Computed values

We ran r2SCAN with the gap of HSE06, with independent particles on monoclinic FeAsO4 (P21/c) and found that its film's extinction coefficient k at 365 nm is 0.00 and its film's refractive index n at 365 nm is 2.07.
We ran r2SCAN, with independent particles on Pr2AgAu (P21/m) and found that its film's extinction coefficient k at 365 nm is 1.91 and its film's refractive index n at 365 nm is 1.79.